Sc2CS (space group P63/mmc), As substituting for S, 1 in 8 | r2SCAN+SOC | electronic density of states near the Fermi level (within about 0.4 eV) 0.138 states/eV per atom
Ca<sub>2</sub>CuO<sub>3</sub> (space group Immm), H<sub>O</sub> (next to 1 Cu), 16.7% H-doped | r2SCAN+D3(BJ) (remark: doubtful: the average over energy may be far from the value at the Fermi level itself, and can even change the other way) | electronic density of states near the Fermi level (within about 0.4 eV) 0.241 states/eV per atom
PdSrTe (space group P-6m2), neutral Va<sub>Sr</sub> (site 1 of 2), calculated in a cell of 36 atoms | GGA-PBEsol | electronic density of states near the Fermi level (within about 0.4 eV) 0.172 states/eV per atom
YScSe2 (space group P-3m1) | HSE03 | electronic density of states near the Fermi level (within about 0.4 eV) 0.505 states/eV per atom
C14 Be<sub>2</sub>W (space group P6<sub>3</sub>/mmc) | LAK | electronic density of states near the Fermi level (within about 0.4 eV) 0.204 states/eV per atom
La<sub>2</sub>SnY (space group P4/mmm), Pb<sub>Sn</sub>, 12.5% Pb-doped | LDA | electronic density of states near the Fermi level (within about 0.4 eV) 1.175 states/eV per atom
Ga<sub>2</sub>Hf (space group Cmmm), neutral Va<sub>Hf</sub>, calculated in a cell of 36 atoms | r²SCAN | electronic density of states near the Fermi level (within about 0.4 eV) 0.338 states/eV per atom
Fe6GeSi (space group P4/mmm) | optB88-vdW | electronic density of states near the Fermi level (within about 0.4 eV) 0.952 states/eV per atom | DOS spin polarization near E<sub>F</sub> -49.26 % | largest single-site spin moment (m<sub>max</sub>) 2.082 μ_B
C<sub>2</sub>GaV<sub>4</sub> (space group Cmcm) | HSE06 | electronic density of states near the Fermi level (within about 0.4 eV) 0.418 states/eV per atom
ClMo<sub>6</sub>S<sub>15</sub>Zr<sub>2</sub> (space group P1) | r2SCAN-L | electronic density of states near the Fermi level (within about 0.4 eV) 0.260 states/eV per atom
B2 NiMn (space group Pm-3m), Au substituting for Ni, 1 in 16 | GGA-PBEsol | electronic density of states near the Fermi level (within about 0.4 eV) 0.804 states/eV per atom | DOS spin polarization near E<sub>F</sub> -44.44 % | total spin magnetic moment of the cell 68.21 μ_B | largest single-site spin moment (m<sub>max</sub>) 3.437 μ_B
ZrTiSn (space group P4/nmm), Ta substituting for Zr, 1 in 8 | HSEsol | electronic density of states near the Fermi level (within about 0.4 eV) 0.665 states/eV per atom
ordered TiV<sub>2</sub>Mo<sub>0.5</sub>W<sub>0.5</sub>Si<sub>2</sub> (space group Cm) | GGA-PBEsol | electronic density of states near the Fermi level (within about 0.4 eV) 0.723 states/eV per atom | Voigt–Reuss–Hill shear modulus 59.24 GPa | modulus of elasticity (Hill average) 161.1 GPa | maximum zone-centre vibrational frequency of the computational cell 401.4 cm^-1 | enthalpy of mixing ΔH<sub>mix</sub> from the Amm2 end members TiV<sub>2</sub>WSi<sub>2</sub> and TiV<sub>2</sub>MoSi<sub>2</sub> 0.139 meV/atom | Poisson's ratio from the Hill-averaged bulk and shear moduli 0.360
AlNbPd<sub>14</sub> (space group P4/mmm), neutral Nb<sub>Pd</sub> (site 5 of 5), calculated in a cell of 32 atoms | HSE06 | electronic density of states near the Fermi level (within about 0.4 eV) 0.461 states/eV per atom
Ag<sub>5</sub>Au<sub>7</sub> (space group C2/m), Pt<sub>Ag</sub> (next to 5 Ag and 7 Au), 1-in-15 replacement | r²SCAN | electronic density of states near the Fermi level (within about 0.4 eV) 0.248 states/eV per atom
Ir<sub>3</sub>Mo (space group P6<sub>3</sub>/mmc), Lu<sub>Mo</sub>, 1-in-6 replacement | r²SCAN | electronic density of states near the Fermi level (within about 0.4 eV) 0.522 states/eV per atom
AlCa<sub>2</sub>Cu<sub>3</sub>Ge<sub>4</sub> (space group P-4m2) | HSEsol | electronic density of states near the Fermi level (within about 0.4 eV) 0.218 states/eV per atom
Ag<sub>2</sub>F<sub>8</sub>InNi (space group P2/m) | MVS | electronic density of states near the Fermi level (within about 0.4 eV) 0.607 states/eV per atom | DOS spin polarization near E<sub>F</sub> -38.25 % | largest single-site spin moment (m<sub>max</sub>) 1.862 μ_B
Mo<sub>3</sub>Se<sub>8</sub>V (space group Pmm2), neutral Va<sub>Mo</sub> (site 3 of 3), calculated in a cell of 24 atoms | LDA | electronic density of states near the Fermi level (within about 0.4 eV) 0.653 states/eV per atom
CNNbTi (space group P-6m2), neutral Va<sub>N</sub> (next to 5 Ti), calculated in a cell of 36 atoms | GGA-PBEsol | electronic density of states near the Fermi level (within about 0.4 eV) 0.468 states/eV per atom
ordered In<sub>0.5</sub>Ga<sub>0.5</sub>As<sub>0.5</sub>Sb<sub>0.5</sub> (space group P4mm), Ge<sub>As</sub>, 1-in-8 replacement | LDA | electronic density of states near the Fermi level (within about 0.4 eV) 0.407 states/eV per atom
In<sub>3</sub>Zn<sub>3</sub>Zr<sub>2</sub> (space group Pmmm), Mo<sub>Zr</sub>, 1-in-8 replacement | HISS | electronic density of states near the Fermi level (within about 0.4 eV) 0.224 states/eV per atom
Hf<sub>3</sub>N<sub>6</sub>TaZr<sub>2</sub> (space group P3m1), neutral Ta<sub>Hf</sub> (site 3 of 3), calculated in a cell of 48 atoms | r2SCAN-L | electronic density of states near the Fermi level (within about 0.4 eV) 0.284 states/eV per atom
AlCu<sub>2</sub>Se<sub>4</sub>Zn (space group I-42m), neutral Zn<sub>Se</sub>, calculated in a cell of 32 atoms | GGA-PBEsol | electronic density of states near the Fermi level (within about 0.4 eV) 0.376 states/eV per atom